zinc-blende InP (space group F-43m), Si on In's site next to a vacancy of In, charge -1, C1 symmetry by HSE06 at r²SCAN's lattice => mean distance from Si to 4 P neighbours (for the defect's Si, 64-site cell, one k-point) 2.311 Å